Task: estimate the PBE+D4 result for a two-dimensional crystal of In2SeS (in-plane ε_xx = ε_yy = +1.5%).
Answer: hole effective mass (harmonic mean over directions) 4.059 m₀, strain-induced change in total energy 3.262 meV atom⁻¹ and mean normal membrane stress (tension positive) 1.025 N/m

Task: estimate the GLLB-SC result for PbZrO2Se (P4mm) (under biaxial strain of +2% in the (100) plane, other dimensions fixed).
Answer: hole effective mass (harmonic mean over directions) 0.795 m₀

Q: What does LDA give for BTO (BaTiO3) (Amm2) (+3% [100] uniaxial strain)?
A: The hole effective mass (harmonic mean over directions) is 1.214 m₀.

Task: estimate the PBEsol result for GaAl4P5 (Cm) (-2% biaxial strain parallel to (001)).
Answer: hole effective mass (harmonic mean over directions) 0.323 m₀, strain-induced change in total energy 8.124 meV atom⁻¹ and mean in-plane normal stress in the tension-positive convention -3.186 GPa

Q: What does PBEsol give for In2VPO8 (Amm2) (+1.2% biaxial strain parallel to (001))?
A: The hole effective mass (harmonic mean over directions) is 1.640 m₀, the strain-induced change in total energy is 2.035 meV atom⁻¹ and the mean in-plane normal stress in the tension-positive convention is 2.350 GPa.

Q: What does rev-vdW-DF2 give for W2Mo2Se3Te5 (P3m1) (+2% axial strain along [0001] at fixed cross-section)?
A: The hole effective mass (harmonic mean over directions) is 0.766 m₀, the strain-induced change in total energy is 1.083 meV atom⁻¹ and the uniaxial stress (+ tensile, − compressive) is 0.797 GPa.

Task: estimate the PBEsol result for LiAuRe2O8 (I-4) (remark: doubtful).
Answer: hole effective mass (harmonic mean over directions) 1.970 m₀

Task: estimate the LDA result for CdZn3O4 (Cm) (remark: doubtful: the gap is so narrow that the bands may be inverted).
Answer: hole effective mass (harmonic mean over directions) 0.211 m₀